Calculated properties

compound; symmetry; system; method; remark; result
amorphous InGaZnO4 surface with OH at an areal density of 6.9 nm⁻²; -; "N atom (in C6H18N3Ta; bonded to 2 C and Ta; N-C 1.45 Å, N-Ta 1.99 Å; one of 2 alike) of the adsorbed product of the step O-H* + O-Ta(NMe2)4* → (O)2Ta(NMe2)3* + HNMe2 (earlier: Ta(NMe2)5 binds at O-H and loses NMe2 as HNMe2), θ = 0.86 nm⁻²"; PBEsol ΔSCF on r2SCAN+rVV10 geometries; "its lab check passed, but had no case like this; one small patch, and a learned potential made the glass; the surface is metastable, as it has a lower form; the product may have lower forms"; N 1s BE (vs. E_vac of the adsorbate-free surface, one-point calibration to experiment) 403.42 eV
a free-standing (001) film of 10 cation layers cut from rutile (P42/mnm) TiO2; -; 2×2 cell, with 2 × (O replaced by 2 Cl) on each face per 84 Å² cell; one-shot HSE06 on r2SCAN+rVV10 orbitals and geometries; "not checked against measurements; the k-mesh can miss a band edge"; E_vac − E_VBM averaged over both surfaces 8.77 eV
β-Si3N4(0001) (clean, reconstructed surface); -; one impact of a neutral 25 eV Cl atom, along the normal, targeting a point 0.1 Å from the highest Si, on a line 0.10 Å from Si 0.6 Å below the top and 1.66 Å from N at the top, slab at 0 K, depths under the host's highest atom (negative = above); r2SCAN molecular dynamics; one trajectory, not a mean; "instantaneous separation r between the projectile and its nearest neighbour at 0.8 fs 3.57 angstrom; instantaneous separation r between the projectile and its nearest neighbour at 6.1 fs 3.03 angstrom; instantaneous separation r between the projectile and its nearest neighbour at 11.5 fs 2.50 angstrom; instantaneous separation r between the projectile and its nearest neighbour at 16.8 fs 1.85 angstrom; instantaneous separation r between the projectile and its nearest neighbour at 22.3 fs 1.41 angstrom; instantaneous separation r between the projectile and its nearest neighbour at 29.6 fs 1.94 angstrom"
clean TiN(100) surface; -; ordered monolayer of the thiol C12H23F3S (R-SH → RS* + ½ H2, R = 12,12,12-trifluorododecyl), 3.74 molecules per square nanometre, with 1 in the computational cell; r2SCAN+rVV10 on rev-vdW-DF2 geometries; not checked against measurements; "reaction energy per molecule relative to the uncoated surface and gas-phase molecules (negative = favorable) -2.33 eV; work function of the bare surface 2.80 eV"
amorphous In-Ga-O with In:Ga = 2:1; -; O atom (bonded to 3 In and 1 Ga at 1.90 to 2.35 Å), defect-free, melt-quenched sample 4; r2SCAN with semicore states; "such values missed their lab check; a learned potential made the glass"; oxygen-17 quadrupolar coupling C_Q -2.43 MHz
Si2CN4; No. 41; substitutional indium impurity at the carbon site (InC); G0W0 from r2SCAN + r2SCAN relaxation energies; "the carriers may be the host's own; a charge may not be stable; the host's gap may be too narrow; not converged with the cell's size; not checked against measurements"; (−/2−) level relative to the valence band maximum 4.96 eV
clean bixbyite Y2O3(111) surface; -; "Hf atom (in Cl3Hf; bonded to 3 Cl, and to 3 O of the surface) of reacted HfCl4 (split into Cl3Hf (on O and Y) and Cl (on Y)), θ = 0.52 nm⁻²"; r2SCAN on r2SCAN+rVV10 geometries; other products may be lower; "ground-state q_Bader(Hf) 2.47 e; QTAIM charge of Hf in the presence of the core hole, including the hole's charge 2.53 e; screening electrons gained by the adsorbate with the core hole (Bader count, which overstates charge transfer) 0.54"
CH/Ir(100); -; in-plane cell area 1.19 nm²; rev-vdW-DF2; -; "work function at an adsorbate density of 0.8 nm⁻² 5.64 eV; mean Bader charge per adsorbate at 0.8 per nm² -0.41 e; work function at an adsorbate density of 3.4 nm⁻² 5.17 eV; mean Bader charge per adsorbate at 3.4 per nm² -0.42 e; work function at an adsorbate density of 5.0 nm⁻² 4.82 eV; mean Bader charge per adsorbate at 5.0 per nm² -0.42 e"
zircon-type HfSiO4; -; copper interstitial defect (Cu_i), Δμ_i = 0 for all elements, relative to the elemental phases; rev-vdW-DF2 with HSE06 band edges; "a lower state may be missing; not checked against measurements"; "energy of defect formation with the Fermi level at the gap centre 3.44 eV; preferred defect charge q with the electron chemical potential at mid-gap 1 e"
Si2N2O; Cmc21; F on O's site next to N on O's site, in its lowest form at each charge; HSE06; not checked against measurements; "formation energy change ΔE_form of the defect in charge state 0 for a -1.5% hydrostatic change in cell volume 45 meV; formation energy change ΔE_form of the defect in charge state 0 for a +1.5% hydrostatic change in cell volume -51 meV; E_form(ε_biax = -2%) − E_form(ε_biax = 0), (001) plane, q = 0 120 meV; E_form(ε_biax = +2%) − E_form(ε_biax = 0), (001) plane, q = 0 -187 meV; ΔE_f (q = 0) at -1% strain under uniaxial stress along [100] 41 meV; ΔE_f (q = 0) at +1% strain under uniaxial stress along [100] -48 meV"
OH-terminated α-cristobalite SiO2(101) with 4.9 single Si-OH groups per nm²; -; "band of the rock of CH3 bonded to C (mixed with the C-C stretch of CH3 bonded to C; the 2nd highest in wavenumber of 3 such; 5 modes per cell) at the reacting site after the step O-H* + Mo(NtBu)2(NMe2)2 → O-Mo(NtBu)2(NMe2)* + HNMe2, in-plane cell area of 1.6 nm²"; rev-vdW-DF2; "not checked against measurements; the product may have lower forms"; I_IR per cell (E ⊥ surface) 1.5 km/mol
amorphous oxide with a metal composition of In:Ga:Zn = 3:1:1; -; 42 In atoms, defect-free, melt-quenched sample 7; LAK on r2SCAN geometries; "such values missed their lab check, which had only other elements; a learned potential made the glass"; "mean absolute C_Q(¹¹⁵In) (all sites) 212 MHz; mean absolute ¹¹⁵In quadrupolar coupling constant C_Q over the 16 sites coordinated by 5 O atoms 250 MHz; mean absolute ¹¹⁵In quadrupolar coupling constant C_Q over the 24 sites coordinated by 6 O atoms 186 MHz"